Simulation summary

We ran r2SCAN+rVV10 on Li3RaSb2 (C2/m) and found that its mean Bader basin volume V_Bader of Li is 4.2 Å³, its mean Bader basin volume V_Bader of Ra is 34.6 Å³ and its mean Bader basin volume V_Bader of Sb is 56.3 Å³.

We ran r2SCAN meta-GGA on Na3FeSe3 (P21/c) and found that its mean Bader basin volume V_Bader of Na is 10.1 Å³, its mean Bader basin volume V_Bader of Fe is 12.8 Å³ and its mean Bader basin volume V_Bader of Se is 43.2 Å³.

We ran r2SCAN+U+rVV10 on FeRu2(CO)6Cl6·8H2O (P-1) and found that its mean Bader basin volume V_Bader of Fe is 9.6 Å³, its mean Bader basin volume V_Bader of Ru is 12.8 Å³, its mean Bader basin volume V_Bader of H is 2.1 Å³, its mean Bader basin volume V_Bader of C is 9.4 Å³, its mean Bader basin volume V_Bader of O is 18.2 Å³ and its mean Bader basin volume V_Bader of Cl is 30.6 Å³.

When PdGe12Si16P3 (P1) is calculated with r2SCAN meta-GGA, the mean Bader basin volume V_Bader of Pd is 22.5 Å³, the mean Bader basin volume V_Bader of Ge is 22.3 Å³, the mean Bader basin volume V_Bader of Si is 19.2 Å³ and the mean Bader basin volume V_Bader of P is 23.1 Å³.

When ZnTeO4 (P2/c) is calculated with r2SCAN meta-GGA, the mean Bader basin volume V_Bader of Zn is 8.7 Å³, the mean Bader basin volume V_Bader of Te is 8.8 Å³ and the mean Bader basin volume V_Bader of O is 12.4 Å³.

We ran r2SCAN meta-GGA on MoNiPt2 (Pmmm) and found that its mean Bader basin volume V_Bader of Mo is 12.5 Å³, its mean Bader basin volume V_Bader of Ni is 10.7 Å³ and its mean Bader basin volume V_Bader of Pt is 16.6 Å³.

When CaLa7Sc8O24 (Pm) is calculated with r2SCAN meta-GGA, the mean Bader basin volume V_Bader of Ca is 12.5 Å³, the mean Bader basin volume V_Bader of La is 18.0 Å³, the mean Bader basin volume V_Bader of Sc is 8.1 Å³ and the mean Bader basin volume V_Bader of O is 13.6 Å³.

We ran r2SCAN meta-GGA on NbVMo2 (Fm-3m) and found that its mean Bader basin volume V_Bader of Nb is 14.7 Å³, its mean Bader basin volume V_Bader of V is 11.2 Å³ and its mean Bader basin volume V_Bader of Mo is 18.1 Å³.